First-principles data

Compound & Space group & Case & measured & Functional & Result \\
\hline
TiSi (titanium monosilicide) & Cmmm & - & TiSi (Pnma): formation enthalpy = -164.6 kJ/mol (298 K) & PBE & ΔE_f -0.53 eV per atom \\
MgCr₂O₄ (magnesium chromite) & I4₁/amd & point defect Zn(Mg), 1 in 4 & - & PW91+U & total spin moment per cell 0.001 μ_B; largest single-site spin moment (m_max) 2.941 μ_B \\